Simulation summary

With r²SCAN, we obtain for the PtNbSi(010) surface [Pnma] (3.8 Å thin film) a work function φ of 4.51 eV.

Calculations on the AlPt5(100) surface [C2/m] (5.7 Å thin film) with HISS (remark: doubtful: it includes the strain energy of another functional's geometry) yield a γ_surf of 1.70 J/m^2.

Calculations on the Ir2Cr(001) surface [Cmcm] (4.2 Å thin film) with r²SCAN yield a density of states within about 0.2 eV of the Fermi energy of 1.244 states/eV per atom.

With r²SCAN+rVV10+SOC, we obtain for the (010) surface of BaC2 [C2/c] (9.4 Å film) a γ_surf of 0.79 J/m^2.

With MS-B86bl, we obtain for the PtPS(001) surface [P213] (8.7 Å thin film) (remark: doubtful: it includes the strain energy of another functional's geometry) a γ_surf of 0.17 J/m^2.

Calculations on the RuTiO3(010) surface [P21/m] (11.0 Å thin film) with HSE yield a calculated band gap of 1.71 eV.

With GGA-PBEsol, we obtain for epsilon-tricobalt nitride a lattice parameter along the a axis of 4.463 Å and a c of 4.276 Å.

With GGA-PBEsol, we obtain for the Nb4B2SnS(11-20) surface [P-6m2] (4.9 Å thin film) a density of states within about 0.2 eV of the Fermi energy of 0.756 states/eV per atom.

Calculations on substitutional Hf on the Nb site (Hf_Nb) in monoclinic lanthanum niobate (site fraction 1/4) with DFT-LDA (remark: doubtful: it includes the strain energy of another functional's geometry) yield a substitutional energy of 0.52 eV.

With GGA-PBEsol, we obtain for the Rh2SrAs2(001) surface [P21/c] (8.4 Å thin film) a work function φ of 4.04 eV.

With DFT-LDA, we obtain for the Cr3Si4(110) surface [I4/mmm] (4.3 Å thin film) (remark: doubtful: it includes the strain energy of another functional's geometry) a γ_surf of 2.12 J/m^2.

Calculations on substitutional Cd on the Pd site (Cd_Pd) in PdZrSi [Pnma] (site fraction 1/8) with r²SCAN yield a lattice parameter along the a axis of 6.650 Å, a cell length b of 3.925 Å, a c of 7.658 Å, a ⟨dNN⟩ (dopant site, 12-fold coordination) of 2.896 Å and a volume change per atom of 1.494 %.

Calculations on the ZnHg2STe2(100) surface [I-4m2] (10.9 Å thin film) with HSEsol yield an EA of 4.31 eV.

Calculations on the (11-20) surface of LiBa2CuP2 [P-6m2] (6.4 Å film) with WC yield an EA of 1.87 eV.

With EAM (force field), we obtain for Co3TaTi2 [P4/mmm] (remark: doubtful: it relaxed to a cell whose proportions differ from the given one's by over 8%) a lowest ω_opt(Γ) (< 0 if imaginary) of 96.40 cm^-1.

With HSEsol, we obtain for the B2CS(110) surface [I-42d] (10.2 Å thin film) a calculated band gap of 1.45 eV.

With DFT-LDA, we obtain for the Cu3Au-type Pt3Mn(311) surface (5.8 Å thin film) a work function φ of 5.20 eV.

Calculations on AlNiCo2 [R3m] with r²SCAN yield a total magnetic moment per atom of 0.95 μ_B/atom.

Calculations on a neutral Au vacancy (next to 4 Al, 6 Au, 3 Mg and 1 Sc) in MgScAu4Al2 [R-3m] (32-atom cell) with HISS yield a density of states within about 0.4 eV of the Fermi energy of 0.319 states/eV per atom.

With r²SCAN, we obtain for the fluorite neptunium dioxide(110) surface (5.6 Å thin film) an EA of 2.62 eV.

With r²SCAN, we obtain for a neutral Ru vacancy (V_Ru) (next to 4 Co, 4 Ru and 4 Ta) in Co3Ru3Ta2 [P4mm] (32-atom simulation cell) a density of states within about 0.4 eV of the Fermi energy of 1.037 states/eV per atom.

Calculations on Sn3TaTe4S2Se2 [Pm] with DFT-LDA (remark: doubtful: it includes the strain energy of another functional's geometry) yield an energy of mixing ΔE_mix (reference states: TaSn3S6Se2 and TaSn3Te6Se2, both in space group Pm) of 4.219 meV/atom.

Calculations on Sn substituting for Mo in ZnMoO4 [P2/c] (1 in 4) with GGA-PBEsol yield a net spin magnetization integrated over the cell of 2 Bohr magnetons and a maximum atom-resolved spin moment of 0.344 Bohr magnetons.

With GGA-PBEsol, we obtain for a neutral Cl vacancy (V_Cl) in H6CoN2Cl2 [Imma] (supercell size: 44 atoms, reference: pure elements) a formation energy E_f of 2.87 eV.